Relaxed structures from a DFT study of Be on Ga's site at the As core of the perfect 60° dislocation in GaAs (F-43m)

They can include metastable forms and reference structures, such as a clean host or a free molecule. Learned potentials proposed many of the starting structures, and made any amorphous part.

The defect in the dipole's cell (As288BeGa287, charge -1), relaxed in r2SCAN:
576
Lattice="18.9511 -19.7375 -0.8986 22.6495 19.7375 0.508 0 0 16.0337" pbc="T T T"
As 24.822 -0.432 -0.228
As 23.014 -3.709 0.012
Ga 18.33 -2.882 -0.002
Ga 25.319 -2.869 0.014
Ga 23.18 -6.173 0.141
As 16.097 -3.756 0.086
As 20.653 -16.863 0.211
Ga 23.036 -16.032 0.209
As 23.194 -13.562 0.237
As 25.609 -10.277 0.231
Ga 20.929 -9.454 0.223
As 20.874 -6.993 0.164
As 27.958 -6.92 0.206
Ga 16.263 -6.196 0.224
As 30.337 -3.433 0.189
Ga 16.128 -16.035 0.27
As 16.278 -13.581 0.328
Ga 25.559 -12.771 0.252
Ga 18.584 -12.742 0.267
As 18.625 -10.286 0.268
Ga 27.954 -9.441 0.27
Ga 30.3 -5.99 0.272
Ga 14.068 -9.474 0.388
As 14.008 -7.054 0.394
Ga 11.581 -3.035 0.446
As 11.132 -0.642 0.386
As 11.784 -10.282 0.515
Ga 32.878 -2.736 0.495
Ga 9.473 -6.293 0.637
As 7.171 -7.036 0.738
As 40.43 -0.438 0.665
As 33.503 -0.315 0.738
Ga 35.916 0.448 0.695
As 36.464 2.871 0.839
As 9.398 -3.927 0.887
Ga 5.213 -2.882 0.926
Ga 32.14 3.975 1.01
Ga 34.446 7.052 0.963
As 5.718 -0.452 1.075
Ga 8.161 0.286 1.128
Ga 1.207 0.436 1.051
As 8.832 2.719 1.147
As 29.903 3.114 1.145
As 32.133 6.363 1.063
As 11.316 5.998 1.249
Ga 27.564 7.084 1.243
Ga 29.819 10.301 1.169
Ga 11.349 3.441 1.265
Ga 13.649 6.92 1.325
As 13.657 9.445 1.275
As 27.528 9.503 1.261
Ga 16.001 10.271 1.349
Ga 25.34 13.591 1.349
Ga 25.444 3.747 1.413
As 18.404 6.152 1.407
As 25.316 6.192 1.355
Ga 20.71 6.983 1.404
As 20.671 9.444 1.377
Ga 22.976 10.283 1.354
As 23.033 12.738 1.384
As 16.064 12.761 1.355
Ga 18.426 13.557 1.398
As 25.528 16.037 1.431
As 14.441 -0.548 1.537
As 16.249 2.832 1.46
As 23.21 2.862 1.504
Ga 18.55 3.685 1.49
As 18.624 16.022 1.459
Ga 21.003 16.862 1.468
As 21.362 -0.441 1.749
Ga 16.666 0.381 1.666
Ga 23.617 0.422 1.732
As 28.274 -0.355 1.774
As 19.517 -3.717 2.025
Ga 21.791 -2.883 1.986
As 26.603 -3.655 2.063
Ga 14.919 -2.934 2.069
Ga 28.948 -2.769 2.121
Ga 30.269 0.908 2.067
Ga 19.545 -16.026 2.223
Ga 22.045 -12.737 2.241
As 22.095 -10.27 2.23
Ga 24.425 -9.456 2.225
As 17.42 -7.014 2.229
As 24.39 -6.978 2.162
Ga 19.697 -6.172 2.16
Ga 26.716 -6.137 2.186
As 17.205 -16.883 2.261
As 19.714 -13.566 2.264
Ga 15.184 -12.726 2.347
As 29.119 -10.319 2.293
Ga 17.484 -9.459 2.277
As 31.476 -6.885 2.307
As 15.2 -10.293 2.377
Ga 12.859 -6.258 2.416
As 12.741 -3.848 2.408
Ga 10.638 -9.502 2.541
Ga 33.854 -6.121 2.454
As 34.016 -3.635 2.506
As 10.603 -7.111 2.602
Ga 36.455 -2.861 2.57
As 36.972 -0.43 2.688
Ga 39.358 0.42 2.679
Ga 6.096 -6.14 2.76
Be 8.464 -3.107 2.813
Ga 32.572 0.734 2.787
As 6.332 -3.73 2.857
Ga 35.465 3.794 2.864
As 35.541 6.216 2.945
As 2.277 -0.421 3.047
As 33.174 3.089 2.982
As 8.993 -0.896 3.098
Ga 4.663 0.422 3.076
As 5.214 2.856 3.108
Ga 7.664 3.612 3.136
Ga 30.998 7.125 3.09
As 30.966 9.523 3.149
Ga 28.761 3.909 3.167
As 7.764 6.108 3.162
As 28.72 6.315 3.229
Ga 10.141 6.887 3.232
As 12.664 2.696 3.302
As 24.122 9.464 3.349
Ga 12.487 10.319 3.258
Ga 26.405 10.325 3.281
As 26.451 12.759 3.331
Ga 13.113 0.215 3.41
As 26.598 2.916 3.423
Ga 14.98 3.629 3.42
As 14.877 6.119 3.353
As 21.885 6.163 3.413
Ga 17.203 6.964 3.397
Ga 24.164 7.015 3.362
As 17.179 9.443 3.362
Ga 19.509 10.264 3.381
As 19.573 12.729 3.399
Ga 21.904 13.564 3.396
Ga 24.444 16.882 3.442
As 19.764 2.858 3.519
Ga 22.037 3.706 3.492
As 22.102 16.021 3.462
As 17.895 -0.448 3.718
Ga 20.153 0.41 3.712
Ga 27.042 0.5 3.725
As 24.822 -0.432 3.78
As 23.014 -3.709 4.021
Ga 18.328 -2.882 4.007
Ga 25.319 -2.869 4.023
Ga 23.18 -6.173 4.15
As 16.093 -3.755 4.093
As 20.652 -16.863 4.219
Ga 23.036 -16.032 4.214
As 23.194 -13.562 4.245
As 25.609 -10.277 4.239
Ga 20.929 -9.454 4.232
As 20.874 -6.993 4.172
As 27.958 -6.92 4.215
Ga 16.263 -6.194 4.232
As 30.337 -3.433 4.198
Ga 16.128 -16.035 4.278
As 16.278 -13.581 4.337
Ga 25.559 -12.771 4.26
Ga 18.584 -12.742 4.275
As 18.625 -10.286 4.276
Ga 27.954 -9.441 4.278
Ga 30.3 -5.991 4.281
Ga 14.068 -9.475 4.397
As 14.008 -7.056 4.4
Ga 11.589 -3.034 4.424
As 11.1 -0.657 4.362
As 11.783 -10.282 4.52
Ga 32.878 -2.736 4.504
Ga 9.471 -6.311 4.63
As 9.381 -3.938 4.622
As 7.167 -7.043 4.731
As 40.43 -0.438 4.674
As 33.503 -0.315 4.747
Ga 35.916 0.448 4.704
Ga 5.214 -2.883 4.836
As 36.464 2.871 4.848
Ga 8.155 0.293 5.032
Ga 32.14 3.975 5.018
Ga 34.445 7.052 4.971
As 5.716 -0.456 5.082
Ga 1.206 0.437 5.055
As 8.829 2.72 5.139
As 32.133 6.362 5.07
As 29.903 3.114 5.154
Ga 29.816 10.295 5.174
Ga 11.35 3.439 5.266
As 11.316 5.997 5.256
Ga 13.649 6.92 5.333
Ga 27.563 7.081 5.25
As 13.657 9.444 5.283
As 27.525 9.499 5.268
Ga 25.34 13.591 5.345
Ga 25.444 3.746 5.421
As 18.404 6.151 5.415
As 25.314 6.19 5.362
Ga 20.71 6.983 5.412
As 20.671 9.444 5.385
Ga 16.001 10.271 5.357
Ga 22.976 10.283 5.36
As 23.033 12.738 5.39
As 16.064 12.76 5.363
Ga 18.425 13.557 5.406
As 25.528 16.038 5.422
As 14.433 -0.549 5.538
As 16.248 2.831 5.467
As 23.209 2.861 5.512
Ga 18.549 3.684 5.498
As 18.624 16.021 5.468
Ga 21.002 16.862 5.476
Ga 16.66 0.378 5.671
Ga 23.616 0.422 5.74
As 21.361 -0.442 5.757
As 28.274 -0.355 5.782
As 19.516 -3.718 6.033
Ga 21.79 -2.883 5.995
As 26.603 -3.656 6.072
Ga 14.907 -2.933 6.072
Ga 28.948 -2.769 6.13
Ga 30.269 0.907 6.075
Ga 19.544 -16.026 6.231
Ga 22.045 -12.737 6.25
As 22.095 -10.27 6.238
Ga 24.425 -9.456 6.233
As 17.42 -7.014 6.237
As 24.39 -6.978 6.17
Ga 19.697 -6.172 6.168
Ga 26.716 -6.137 6.195
As 17.205 -16.883 6.269
As 19.714 -13.566 6.272
As 29.119 -10.32 6.301
Ga 17.484 -9.459 6.286
As 31.476 -6.886 6.316
Ga 15.184 -12.727 6.356
As 15.2 -10.294 6.385
Ga 12.865 -6.262 6.423
As 12.725 -3.854 6.4
Ga 10.636 -9.503 6.544
Ga 33.854 -6.121 6.463
As 34.016 -3.635 6.515
As 10.605 -7.106 6.599
Ga 36.455 -2.861 6.579
Ga 8.485 -3.122 6.741
As 36.972 -0.43 6.697
Ga 39.357 0.42 6.687
Ga 6.082 -6.2 6.757
Ga 32.572 0.734 6.795
As 6.166 -3.772 6.854
Ga 35.465 3.794 6.872
As 33.173 3.089 6.991
As 35.541 6.216 6.954
As 9.047 -0.742 7.089
As 2.276 -0.419 7.054
Ga 4.659 0.425 7.075
As 5.212 2.856 7.114
Ga 7.663 3.603 7.137
Ga 30.998 7.123 7.098
Ga 28.761 3.909 7.175
As 7.764 6.102 7.167
As 28.719 6.315 7.237
Ga 10.141 6.885 7.239
As 30.965 9.522 7.155
As 12.664 2.699 7.31
Ga 12.487 10.318 7.266
Ga 26.397 10.311 7.287
As 26.43 12.744 7.336
Ga 13.136 0.224 7.423
As 26.598 2.916 7.431
Ga 14.981 3.631 7.428
As 14.877 6.12 7.361
As 21.882 6.16 7.421
Ga 17.204 6.965 7.405
Ga 24.161 7.01 7.371
As 17.179 9.443 7.37
As 24.114 9.457 7.357
Ga 19.509 10.264 7.389
As 19.574 12.73 7.407
Ga 21.906 13.564 7.403
Ga 24.452 16.883 7.439
As 19.763 2.856 7.528
Ga 22.036 3.704 7.501
As 22.108 16.021 7.467
As 17.893 -0.448 7.724
Ga 20.152 0.408 7.719
Ga 27.042 0.5 7.734
As 24.822 -0.432 7.788
As 23.014 -3.71 8.03
Ga 18.324 -2.883 8.013
Ga 25.318 -2.87 8.032
As 16.087 -3.755 8.097
As 20.652 -16.864 8.227
Ga 23.035 -16.032 8.222
As 25.61 -10.279 8.247
Ga 20.929 -9.454 8.24
As 20.874 -6.993 8.181
As 27.958 -6.921 8.223
Ga 16.264 -6.194 8.24
Ga 23.18 -6.174 8.159
As 30.337 -3.433 8.206
Ga 16.128 -16.035 8.287
As 16.278 -13.581 8.346
As 23.194 -13.562 8.253
Ga 25.56 -12.774 8.266
Ga 18.584 -12.742 8.284
As 18.625 -10.286 8.285
Ga 27.954 -9.442 8.287
Ga 30.3 -5.991 8.289
Ga 14.068 -9.477 8.405
As 14.01 -7.057 8.409
Ga 11.637 -3.024 8.434
As 11.13 -0.647 8.395
As 11.782 -10.28 8.526
Ga 32.878 -2.736 8.512
Ga 9.477 -6.363 8.639
As 7.163 -7.046 8.742
As 9.459 -3.983 8.747
As 40.431 -0.438 8.682
Ga 35.916 0.448 8.712
As 33.503 -0.315 8.756
Ga 5.182 -2.864 8.884
As 36.463 2.872 8.857
Ga 32.14 3.975 9.027
Ga 34.445 7.053 8.979
As 5.712 -0.445 9.088
Ga 8.142 0.314 9.074
Ga 1.206 0.436 9.064
As 32.132 6.362 9.079
As 8.826 2.734 9.153
As 29.903 3.114 9.162
Ga 29.817 10.287 9.182
Ga 11.355 3.442 9.277
As 11.316 5.998 9.265
Ga 13.649 6.92 9.342
Ga 27.563 7.08 9.259
As 13.657 9.444 9.291
As 27.524 9.498 9.276
Ga 25.444 3.745 9.43
As 18.404 6.151 9.424
As 25.314 6.189 9.371
Ga 20.709 6.982 9.42
As 20.67 9.444 9.394
Ga 16.001 10.271 9.365
Ga 22.975 10.282 9.369
As 23.03 12.738 9.399
As 16.064 12.761 9.371
Ga 18.426 13.557 9.414
Ga 25.337 13.588 9.357
As 25.509 16.039 9.437
As 16.249 2.832 9.476
As 23.209 2.86 9.521
Ga 18.55 3.684 9.507
As 18.626 16.021 9.475
Ga 21.005 16.862 9.481
As 14.442 -0.548 9.554
Ga 16.668 0.381 9.682
Ga 23.616 0.421 9.748
As 21.361 -0.442 9.765
As 28.274 -0.355 9.791
As 19.512 -3.718 10.041
Ga 21.788 -2.883 10.002
As 26.603 -3.656 10.08
Ga 14.924 -2.933 10.089
Ga 28.948 -2.769 10.138
Ga 30.269 0.907 10.083
Ga 19.545 -16.026 10.24
As 22.096 -10.271 10.246
Ga 24.426 -9.458 10.242
As 17.419 -7.013 10.245
As 24.39 -6.98 10.178
Ga 19.696 -6.172 10.176
Ga 26.716 -6.137 10.203
As 17.206 -16.884 10.277
As 19.714 -13.567 10.28
Ga 22.045 -12.738 10.258
As 29.119 -10.319 10.31
Ga 17.483 -9.459 10.294
As 31.477 -6.886 10.324
Ga 15.183 -12.726 10.365
As 15.199 -10.293 10.395
Ga 12.868 -6.262 10.432
As 12.741 -3.85 10.422
Ga 33.855 -6.121 10.471
As 34.017 -3.635 10.523
Ga 10.64 -9.513 10.559
As 10.612 -7.118 10.619
Ga 36.458 -2.862 10.587
As 36.973 -0.43 10.705
Ga 39.358 0.42 10.696
Ga 6.08 -6.207 10.774
Ga 8.464 -3.101 10.812
Ga 32.572 0.734 10.804
As 6.159 -3.777 10.872
Ga 35.465 3.796 10.881
As 33.173 3.09 10.999
As 35.539 6.219 10.963
As 9.047 -0.732 11.112
As 2.275 -0.418 11.064
Ga 4.659 0.428 11.093
As 5.211 2.859 11.124
Ga 30.998 7.122 11.107
Ga 7.661 3.611 11.154
Ga 28.761 3.908 11.184
As 7.764 6.107 11.178
As 28.719 6.315 11.246
Ga 10.141 6.886 11.249
As 30.966 9.521 11.165
As 12.665 2.7 11.322
Ga 12.487 10.319 11.275
Ga 26.397 10.309 11.297
As 26.428 12.743 11.347
Ga 13.141 0.225 11.438
As 26.598 2.916 11.44
Ga 14.983 3.631 11.437
As 14.877 6.12 11.37
As 21.882 6.16 11.429
Ga 17.204 6.965 11.414
Ga 24.161 7.009 11.379
As 17.179 9.444 11.378
As 24.114 9.457 11.366
Ga 19.509 10.264 11.398
As 19.573 12.729 11.416
Ga 21.904 13.564 11.413
As 19.763 2.857 11.536
Ga 22.036 3.704 11.509
As 22.102 16.021 11.478
Ga 24.441 16.885 11.458
As 17.897 -0.448 11.735
Ga 20.155 0.409 11.728
Ga 27.042 0.5 11.742
As 24.822 -0.432 11.796
As 23.013 -3.71 12.036
Ga 18.327 -2.883 12.025
Ga 25.318 -2.87 12.039
As 16.091 -3.755 12.115
As 20.653 -16.864 12.237
Ga 23.036 -16.032 12.235
Ga 20.929 -9.454 12.248
As 20.874 -6.993 12.188
As 27.958 -6.92 12.232
Ga 23.18 -6.174 12.166
As 30.337 -3.433 12.214
Ga 16.128 -16.035 12.295
As 23.195 -13.562 12.262
Ga 25.56 -12.774 12.279
Ga 18.584 -12.742 12.292
As 18.625 -10.286 12.293
As 25.61 -10.279 12.257
Ga 27.954 -9.442 12.296
Ga 16.265 -6.194 12.25
Ga 30.3 -5.991 12.297
As 16.279 -13.581 12.354
Ga 14.068 -9.474 12.415
As 14.009 -7.054 12.421
As 11.135 -0.646 12.412
As 11.782 -10.278 12.545
Ga 11.636 -3.025 12.455
Ga 32.878 -2.736 12.52
Ga 9.478 -6.361 12.655
As 40.431 -0.438 12.691
Ga 35.916 0.448 12.72
As 7.164 -7.045 12.757
As 9.46 -3.982 12.791
As 33.503 -0.315 12.764
Ga 5.182 -2.863 12.91
As 36.463 2.871 12.864
Ga 32.14 3.976 13.036
Ga 34.445 7.054 12.991
As 5.712 -0.444 13.101
Ga 8.142 0.316 13.104
Ga 1.206 0.436 13.076
As 32.133 6.363 13.089
As 8.827 2.736 13.165
As 29.903 3.115 13.171
Ga 29.817 10.288 13.193
Ga 11.356 3.443 13.29
As 11.316 5.999 13.274
Ga 27.563 7.08 13.268
As 13.657 9.445 13.3
As 27.525 9.499 13.286
Ga 25.444 3.746 13.438
As 18.404 6.152 13.432
As 25.315 6.19 13.38
Ga 13.65 6.921 13.351
Ga 20.71 6.983 13.429
As 20.67 9.444 13.403
Ga 16.002 10.271 13.374
Ga 22.975 10.282 13.379
As 23.031 12.738 13.408
As 16.065 12.761 13.38
Ga 18.427 13.557 13.424
Ga 25.338 13.588 13.37
As 25.51 16.039 13.448
As 16.249 2.832 13.486
As 23.21 2.861 13.529
Ga 18.55 3.685 13.515
As 18.626 16.021 13.486
Ga 21.006 16.862 13.496
As 14.444 -0.547 13.564
Ga 16.67 0.382 13.691
As 21.362 -0.441 13.774
As 28.274 -0.355 13.799
Ga 23.617 0.422 13.757
As 19.517 -3.718 14.05
Ga 21.792 -2.883 14.011
As 26.603 -3.656 14.088
Ga 14.914 -2.933 14.104
Ga 28.948 -2.769 14.146
Ga 30.269 0.908 14.092
Ga 19.545 -16.026 14.249
As 24.39 -6.978 14.187
Ga 19.697 -6.173 14.185
Ga 26.716 -6.137 14.211
As 17.205 -16.884 14.286
As 19.714 -13.566 14.289
Ga 22.045 -12.737 14.267
As 22.095 -10.27 14.255
As 29.119 -10.319 14.319
Ga 17.484 -9.46 14.302
Ga 24.426 -9.456 14.25
As 17.42 -7.014 14.254
As 31.476 -6.886 14.333
Ga 15.184 -12.727 14.373
As 15.2 -10.293 14.403
Ga 12.863 -6.255 14.442
Ga 33.854 -6.121 14.479
As 12.729 -3.843 14.45
As 34.016 -3.635 14.531
Ga 10.637 -9.499 14.574
As 10.605 -7.101 14.643
Ga 36.455 -2.861 14.596
As 36.972 -0.43 14.713
Ga 39.358 0.42 14.704
Ga 6.082 -6.2 14.792
Ga 32.572 0.734 14.812
As 6.163 -3.773 14.891
Ga 8.479 -3.118 14.881
Ga 35.466 3.794 14.889
As 33.173 3.089 15.007
As 35.541 6.215 14.971
As 9.034 -0.734 15.135
As 2.277 -0.419 15.074
Ga 4.661 0.425 15.112
As 5.213 2.857 15.135
Ga 30.998 7.125 15.117
Ga 7.665 3.602 15.173
Ga 28.761 3.91 15.193
As 7.765 6.102 15.19
As 30.966 9.525 15.176
As 12.665 2.7 15.332
As 28.72 6.317 15.255
Ga 10.141 6.886 15.259
Ga 12.487 10.319 15.283
Ga 26.397 10.312 15.308
Ga 13.137 0.222 15.445
As 26.598 2.917 15.449
Ga 14.981 3.632 15.446
As 14.878 6.121 15.378
As 21.883 6.161 15.438
Ga 17.204 6.965 15.423
Ga 24.161 7.01 15.388
As 17.18 9.444 15.387
As 24.115 9.458 15.375
Ga 19.51 10.264 15.407
As 19.574 12.73 15.425
As 26.431 12.744 15.358
Ga 21.906 13.565 15.423
As 19.764 2.857 15.545
Ga 22.037 3.704 15.518
As 22.109 16.022 15.49
Ga 24.454 16.884 15.478
As 17.896 -0.448 15.744
Ga 20.154 0.409 15.737
Ga 27.042 0.501 15.751
